Simulation summary

Formula	Symmetry	Case	Theory	Remark	Result
elpasolite Cs2KInF6	Fm-3m	+4.5% shear strain between [110] and [001]	LDA	-	strain energy 1.607 meV/atom; σ_shear 0.643 GPa
GeSi9	R3m	+3% biaxial strain in the (0001) plane	SevenNet-0 (machine-learned potential)	-	strain energy 19.00 meV/atom; average of the two in-plane principal stresses (tension taken as positive) 4.692 GPa
MgCuSe₂	P3m1	sheared by +4.5% between the [112̄0] and [0001] axes	PW91	doubtful: it includes the strain energy of another functional's geometry	strain energy 1.116 meV/atom
SrMgSe₂	R3̄m	+0.75% (0001) biaxial strain	PBEsol	-	strain energy 0.791 meV/atom; average of the two in-plane principal stresses (tension taken as positive) 0.718 GPa
GeSi₃O₈	C2	-2.25% (001) biaxial strain	SevenNet-0+D3(BJ) (machine-learned potential)	-	strain energy 2.808 meV/atom; average of the two in-plane principal stresses (tension taken as positive) -1.478 GPa
BiSbSeTe₂	P2₁/m	+0.8% (010) biaxial strain	SevenNet-0+D3(BJ) (machine-learned potential)	-	strain energy 0.718 meV/atom; average of the two in-plane principal stresses (tension taken as positive) 0.452 GPa
willemite-II Si₃N₄	I4̄3d	-0.5% (111) biaxial strain	SevenNet-0 (machine-learned potential)	-	strain energy 0.902 meV/atom; average of the two in-plane principal stresses (tension taken as positive) -3.000 GPa
HfZr2TaO8	P-4m2	-3% biaxial strain in the (100) plane, other dimensions held	PBEsol	-	strain energy 29.90 meV/atom; average of the two in-plane principal stresses (tension taken as positive) -14.81 GPa
B2NP	P3m1	+2% biaxial strain in the (11-20) plane, other dimensions held	PET-MAD-S 1.6 (machine-learned potential)	-	strain energy 12.14 meV/atom; average of the two in-plane principal stresses (tension taken as positive) 10.71 GPa
Nb₈AsP₇	C2	+0.5% [100] uniaxial strain	MACE-MPA-0 (machine-learned potential)	-	strain energy 0.408 meV/atom; σ (uniaxial, tension positive) 1.652 GPa
BaSrHfSnO₆	P4₂/mmc	-4.5% (001) biaxial strain	PET-MAD-S 1.6 (machine-learned potential)	-	strain energy 76.52 meV/atom; average of the two in-plane principal stresses (tension taken as positive) -21.39 GPa
In₅P₂Sb₃	R3m	under biaxial strain of -2.25% in the (112̄0) plane, other dimensions fixed	PBEsol	-	strain energy 12.02 meV/atom; average of the two in-plane principal stresses (tension taken as positive) -2.899 GPa
In₃GaN₂As₂	P4̄m2	-2% (100) biaxial strain	MACE-MPA-0 (machine-learned potential)	-	strain energy 4.894 meV/atom; average of the two in-plane principal stresses (tension taken as positive) -1.928 GPa
Na4BrCl3	Pm-3m	+4.5% biaxial strain in the (001) plane, other dimensions held	revPBE+D3(BJ)	-	strain energy 17.76 meV/atom; average of the two in-plane principal stresses (tension taken as positive) 2.415 GPa
MgZnO₂	P4̄m2	sheared by +3.6% between the [100] and [001] axes	rigid-ion Morse (force field)	-	strain energy 3.014 meV/atom; σ_shear 2.256 GPa
Ge3SiO8	Cmmm	+2% biaxial strain in the (001) plane	rigid-ion Morse (force field)	-	strain energy 10.18 meV/atom; average of the two in-plane principal stresses (tension taken as positive) 8.439 GPa